Computed values

We ran r2SCAN+rVV10 on a free-standing (100) film of 6 cation layers cut from polar orthorhombic (Pca21) Hf0.5Zr0.5O2 (polar axis c, Hf and Zr in alternate planes, with 2 NH3 taken up on each face per 26 Å² cell) (remark: not checked against measurements; sensitive to the arrangement of H; the k-mesh can miss a band edge) and found that its ionization potential of the positively poled surface is 4.18 eV.